Within PBEsol+D3(BJ), a neutral Se vacancy (site 2 of 2) in AgSe2O5 (P-1) (32-atom cell) is found to have a net magnetic moment of the simulation cell (spin only) of 0.016 Bohr magnetons and a largest on-site spin moment of 0.253 Bohr magnetons.
Within GGA-PBEsol, a neutral missing Cr atom in CrAlF6 (P-31c, trigonal) (48-atom supercell) is found to have a net magnetic moment of the simulation cell (spin only) of 12 Bohr magnetons and a largest on-site spin moment of 2.207 Bohr magnetons.
A neutral Ta-on-Si antisite (site 1 of 2) in ScSi2TaO8 (I-4) (24-atom cell) was studied in GGA-PBEsol, where its net magnetic moment of the simulation cell (spin only) equals 1 Bohr magnetons and its largest on-site spin moment equals 0.231 Bohr magnetons.
Within vdW-DF, Ru substituting for V in α-Cu3V2O8 (P-1) (1 in 4) is found to have a net magnetic moment of the simulation cell (spin only) of 0.982 Bohr magnetons and a largest on-site spin moment of 0.475 Bohr magnetons.
Within r²SCAN, a neutral H interstitial in Zn3SSe2 (P3m1) (36-atom cell) is found to have a net magnetic moment of the simulation cell (spin only) of 1 Bohr magnetons and a largest on-site spin moment of 0.151 Bohr magnetons.
A neutral Hf antisite on the Mn site in MnHfF6 (Fm-3m, cubic) (32-atom supercell) was studied in r2SCAN+rVV10, where its net magnetic moment of the simulation cell (spin only) equals 16.96 Bohr magnetons and its largest on-site spin moment equals 4.434 Bohr magnetons.
Within r²SCAN, Ru at the Ge position in tetragonal GeO2 (sublattice concentration 1/8) is found to have a net magnetic moment of the simulation cell (spin only) of 2 Bohr magnetons.
Bi substituting for Ge in Sr3HfGe2O9 (P-3m1) (1 in 6) was studied in r²SCAN, where its net magnetic moment of the simulation cell (spin only) equals 0.926 Bohr magnetons and its largest on-site spin moment equals 0.157 Bohr magnetons.
A neutral interstitial F atom in Hf2TiGeO8 (P2/m, monoclinic) (24-atom supercell) was studied in MS0, where its net magnetic moment of the simulation cell (spin only) equals 1 Bohr magnetons and its largest on-site spin moment equals 0.325 Bohr magnetons.
Se at the I position (site 3 of 4) in HgI2Cl (P1, triclinic) (sublattice concentration 1/16) was studied in r2SCAN+D4, where its net magnetic moment of the simulation cell (spin only) equals 1 Bohr magnetons and its largest on-site spin moment equals 0.424 Bohr magnetons.
Within GGA-PBEsol, Cl at the O position in Ba2OsBiO6 (R-3, rhombohedral) (sublattice concentration 1/18) (remark: not the ground state) is found to have a net magnetic moment of the simulation cell (spin only) of 8 Bohr magnetons and a largest on-site spin moment of 1.405 Bohr magnetons.
Within r²SCAN, a neutral missing P atom (site 5 of 5) in InGa6P5As2 (R3m, rhombohedral) (42-atom supercell) (remark: doubtful) is found to have a net magnetic moment of the simulation cell (spin only) of 1 Bohr magnetons and a largest on-site spin moment of 0.108 Bohr magnetons.
Within r²SCAN, a neutral missing Cd atom (site 3 of 3) in MgCd5Te6 (R3, rhombohedral) (24-atom supercell) (remark: doubtful: the moment doesn't fit the electron count, so bands are partly filled on this k-mesh) is found to have a net magnetic moment of the simulation cell (spin only) of 1.482 Bohr magnetons and a largest on-site spin moment of 0.220 Bohr magnetons.
Within r2SCAN+rVV10, Se at the Cl position (2-fold site) in tetragonal perovskite CsSrCl3 (sublattice concentration 1/18) is found to have a net magnetic moment of the simulation cell (spin only) of 1 Bohr magnetons and a largest on-site spin moment of 0.738 Bohr magnetons.
Within r²SCAN, vanadium at the Te position (site 4 of 5) in Ga7Te10 (R32, rhombohedral) (sublattice concentration 1/20) is found to have a net magnetic moment of the simulation cell (spin only) of 3 Bohr magnetons and a largest on-site spin moment of 2.432 Bohr magnetons.
A neutral Al antisite on the As site (site 2 of 4) in Al7P3As4 (R3m, rhombohedral) (56-atom supercell) was studied in BEEF-vdW (remark: doubtful), where its net magnetic moment of the simulation cell (spin only) equals 0.222 Bohr magnetons and its largest on-site spin moment equals 0.021 Bohr magnetons.
Within r²SCAN, a neutral Zn interstitial in ZnV2O6 (Amm2) (36-atom cell) (remark: doubtful: the moment doesn't fit the electron count, so bands are partly filled on this k-mesh) is found to have a net magnetic moment of the simulation cell (spin only) of 1.777 Bohr magnetons and a largest on-site spin moment of 0.658 Bohr magnetons.
Within r²SCAN, Ge at the Li position in ilmenite-type LiNbO3 (R-3, rhombohedral) (sublattice concentration 1/8) is found to have a net magnetic moment of the simulation cell (spin only) of 1 Bohr magnetons and a largest on-site spin moment of 0.085 Bohr magnetons.
Within BEEF-vdW, In at the Sn position (site 3 of 4) in ZrMn6AlSn5 (P-6m2, hexagonal) (sublattice concentration 1/15) (remark: doubtful) is found to have a net magnetic moment of the simulation cell (spin only) of 36.79 Bohr magnetons.
A neutral As vacancy (site 2 of 3) in InAl3PAs3 (P3m1) (32-atom cell) was studied in DFT-LDA (remark: doubtful), where its net magnetic moment of the simulation cell (spin only) equals 0.467 Bohr magnetons and its largest on-site spin moment equals 0.022 Bohr magnetons.
Within GGA-PBEsol, a neutral missing Cu atom (site 1 of 2) in AgCu2BiF8 (I-4, tetragonal) (24-atom supercell) (remark: doubtful: the cell isn't fully relaxed) is found to have a net magnetic moment of the simulation cell (spin only) of 1 Bohr magnetons and a largest on-site spin moment of 0.658 Bohr magnetons.
Within GGA-PBEsol, Cr at the Ni position in Ba3NiO4 (R-3c, rhombohedral) (sublattice concentration 1/4) (remark: doubtful: two programs disagree under PBEsol) is found to have a net magnetic moment of the simulation cell (spin only) of 8 Bohr magnetons and a largest on-site spin moment of 1.798 Bohr magnetons.
Within GGA-PBEsol, H substituting for Ga in InGaZnO4 (R3m) (1 in 4) is found to have a net magnetic moment of the simulation cell (spin only) of 2 Bohr magnetons and a largest on-site spin moment of 0.178 Bohr magnetons.
Within TASK, Zn at the Mo position in ZrMo2O8 (P-3m1, trigonal) (25% Zn-doped) is found to have a net magnetic moment of the simulation cell (spin only) of 4.001 Bohr magnetons and a largest on-site spin moment of 1.557 Bohr magnetons.